Calculated properties

Calculations on a C atom (bonded to 3 H and C; 2.4 Å above the adsorbate-free surface's top heavy atom; one of 2 alike) of intact adsorbed AlEt3 on bare AlN(10-10) surface (coverage = 1.08/nm2) with PBEsol ΔSCF on r2SCAN+rVV10 geometries (remark: not checked against measurements; partly dissociated, with a bond stretched by over 18%; at best metastable, as a reacted form is lower) yield a C 1s XPS chemical shift vs. C bonded to 3 H and one C in gaseous triethylaluminium of -0.55 eV.